Calculated properties

Task: estimate the rev-vdW-DF2 result for a bilayer of GaSe-type GaInS2 (S-Ga-In-S from the bottom) on HfSe2 in AbC AbbA stacking (sites lettered from the bottom, anions in capitals, strained to a common lattice) (remark: not checked against measurements).
Answer: electrostatic potential of the top vacuum region relative to the bottom one -334.7 mV, interlayer shear mode of rigid layers 16.6 cm⁻¹ and interlayer breathing mode of rigid layers 28.1 cm⁻¹

Q: What does rev-vdW-DF2 give for a bilayer of H-MoSTe (S-Mo-Te from the bottom) in AbA BaB stacking (sites lettered from the bottom, anions in capitals) (remark: not checked against measurements; rough, as the gap is nearly or fully closed)?
A: The electrostatic potential of the top vacuum region relative to the bottom one is 2552.0 mV, the interlayer shear mode of rigid layers is 18.5 cm⁻¹ and the interlayer breathing mode of rigid layers is 31.9 cm⁻¹.

Task: estimate the HSE06-D3(BJ) on r²SCAN+rVV10 geometries result for a bilayer of ZrSSe (S-Zr-Se from the bottom) in AbC AbC stacking (sites lettered from the bottom, anions in capitals) (remark: not checked against measurements).
Answer: electrostatic potential of the top vacuum region relative to the bottom one -96.1 mV

Task: estimate the HSE06-D3(BJ) on r²SCAN+rVV10 geometries result for a parallel bilayer of CdI2-type ZnCl2 on PtS2 in AbC BcA stacking (sites lettered from the bottom, anions in capitals, strained to a common lattice) (remark: not checked against measurements).
Answer: electrostatic potential of the top vacuum region relative to the bottom one 101.6 mV

Task: estimate the rev-vdW-DF2 result for a bilayer of GaSe-type Ga2SeTe (Se-Ga-Ga-Te from the bottom) on SnSe2 midway between AbC AccA and AbC BaaB stacking (sites lettered from the bottom, anions in capitals, strained to a common lattice) (remark: not checked against measurements; rough, as the gap is nearly or fully closed).
Answer: electrostatic potential of the top vacuum region relative to the bottom one 517.5 mV

Task: estimate the HSE06-D3(BJ) on r²SCAN+rVV10 geometries result for an antiparallel bilayer of H-WTe2 on GaS midway between AbbA BaB and AbbA CbC stacking (sites lettered from the bottom, anions in capitals, strained to a common lattice) (remark: not checked against measurements).
Answer: electrostatic potential of the top vacuum region relative to the bottom one -23.2 mV

Task: estimate the HSE06-D3(BJ) on r²SCAN+rVV10 geometries result for BP on WSSe in AbA Ac stacking, WSSe ordered S-W-Se from the bottom (sites lettered from the bottom, anions in capitals, strained to a common lattice) (remark: not checked against measurements).
Answer: electrostatic potential of the top vacuum region relative to the bottom one 791.3 mV

Q: What does rev-vdW-DF2 give for a bilayer of PtSSe (Se-Pt-S from the bottom) on GaS midway between AbbA BcA and AbbA CaB stacking (sites lettered from the bottom, anions in capitals, strained to a common lattice) (remark: not checked against measurements)?
A: The electrostatic potential of the top vacuum region relative to the bottom one is -814.5 mV.

Q: What does HSE06-D3(BJ) on r²SCAN+rVV10 geometries give for a bilayer of PtSSe (S-Pt-Se from the bottom) on SnS2 in AbC CaB stacking (sites lettered from the bottom, anions in capitals, strained to a common lattice) (remark: not checked against measurements)?
A: The electrostatic potential of the top vacuum region relative to the bottom one is 730.1 mV.

Q: What does HSE06-D3(BJ) on r²SCAN+rVV10 geometries give for a SnS2-supported ZrSSe layer (S-Zr-Se upward) in AbC BaC registry (sites lettered from the bottom, anions in capitals, strained to a common lattice) (remark: not checked against measurements)?
A: The electrostatic potential of the top vacuum region relative to the bottom one is -32.2 mV.

Q: What does rev-vdW-DF2 give for a bilayer of GaSe-type Ga2SSe (Se-Ga-Ga-S from the bottom) on GaS midway between AbbA BccB and AbbA CaaC stacking (sites lettered from the bottom, anions in capitals, strained to a common lattice) (remark: not checked against measurements)?
A: The electrostatic potential of the top vacuum region relative to the bottom one is -242.6 mV.

Task: estimate the optB86b-vdW result for an antiparallel bilayer of GaSe-type AlSe on ZrS2 in AbC CbbC stacking (sites lettered from the bottom, anions in capitals, strained to a common lattice) (remark: not checked against measurements).
Answer: electrostatic potential of the top vacuum region relative to the bottom one 202.9 mV

Task: estimate the HSE06-D3(BJ) on r²SCAN+rVV10 geometries result for an antiparallel bilayer of MgCl2 on PtS2 midway between AbC AcB and AbC BaC stacking (sites lettered from the bottom, anions in capitals, strained to a common lattice) (remark: not checked against measurements).
Answer: electrostatic potential of the top vacuum region relative to the bottom one 110.8 mV

Q: What does optB86b-vdW give for a bilayer of GaSe-type In2SSe (S-In-In-Se from the bottom) in AbbA BccB stacking (sites lettered from the bottom, anions in capitals) (remark: not checked against measurements)?
A: The electrostatic potential of the top vacuum region relative to the bottom one is 400.9 mV, the interlayer shear mode of rigid layers is 14.3 cm⁻¹ and the interlayer breathing mode of rigid layers is 24.8 cm⁻¹.

Task: estimate the rev-vdW-DF2 result for a PtSe2-supported PtSSe layer (Se-Pt-S upward) in AbC AcB registry (sites lettered from the bottom, anions in capitals, strained to a common lattice) (remark: not checked against measurements).
Answer: electrostatic potential of the top vacuum region relative to the bottom one -604.5 mV, interlayer shear mode of rigid layers 18.1 cm⁻¹ and interlayer breathing mode of rigid layers 27.2 cm⁻¹

Task: estimate the rev-vdW-DF2 result for an antiparallel bilayer of GaSe-type AlSe on HfSe2 in AbC CbbC stacking (sites lettered from the bottom, anions in capitals, strained to a common lattice) (remark: not checked against measurements).
Answer: electrostatic potential of the top vacuum region relative to the bottom one 146.7 mV

Q: What does optB86b-vdW give for a bilayer of SnSSe (Se-Sn-S from the bottom) on GaSe in AbbA AcB stacking (sites lettered from the bottom, anions in capitals, strained to a common lattice) (remark: not checked against measurements)?
A: The electrostatic potential of the top vacuum region relative to the bottom one is -386.7 mV.

Q: What does rev-vdW-DF2 in Quantum ESPRESSO on VASP's geometries give for bilayer of CdI2-type ZnBr2 on SnS2 with parallel layers in AbC/AbC stacking (sites lettered from the bottom, anions in capitals, strained to a common lattice) (remark: not checked against measurements)?
A: The electrostatic potential of the top vacuum region relative to the bottom one is 140.6 mV.

Q: What does optB86b-vdW give for a HfS2-supported PtSSe layer (Se-Pt-S upward) in AbC CaB registry (sites lettered from the bottom, anions in capitals, strained to a common lattice) (remark: not checked against measurements)?
A: The electrostatic potential of the top vacuum region relative to the bottom one is -607.9 mV.

Task: estimate the HSE06-D3(BJ) on r²SCAN+rVV10 geometries result for a 0°-aligned MgCl2-on-GaS heterobilayer with AbbA-BcA stacking order (sites lettered from the bottom, anions in capitals, strained to a common lattice) (remark: not checked against measurements).
Answer: electrostatic potential of the top vacuum region relative to the bottom one 88.2 mV

Q: What does optB86b-vdW give for a bilayer of GaSe-type Ga2SeTe (Te-Ga-Ga-Se from the bottom) on ZrSe2 midway between AbC AbbA and AbC BccB stacking (sites lettered from the bottom, anions in capitals, strained to a common lattice) (remark: not checked against measurements; rough, as the gap is nearly or fully closed)?
A: The electrostatic potential of the top vacuum region relative to the bottom one is 26.0 mV.

Q: What does HSE06-D3(BJ) on r²SCAN+rVV10 geometries give for a bilayer of MoSiGeN4 (N-Ge-N-Mo-N-Si-N from the bottom) on MoSi2N4 in AbBcBbA AbBcBbA stacking (sites lettered from the bottom, anions in capitals, strained to a common lattice) (remark: not checked against measurements)?
A: The electrostatic potential of the top vacuum region relative to the bottom one is 585.5 mV.

Task: estimate the optB86b-vdW result for a bilayer of GaSe-type GaInS2 (S-In-Ga-S from the bottom) on GaSe in AbbA AccA stacking (sites lettered from the bottom, anions in capitals, strained to a common lattice) (remark: not checked against measurements).
Answer: electrostatic potential of the top vacuum region relative to the bottom one 258.2 mV